Calculated properties

hybrid DFT (HSE06) run on ordered In0.75Al0.25As in P-43m, In-site Ta (Ta_In), alloy with ordered site occupancies finished: Ta–As nearest-neighbour bond length for charge +1 = 2.53 angstrom, off-centre displacement of the Ta atom at charge +1 = 0.01 angstrom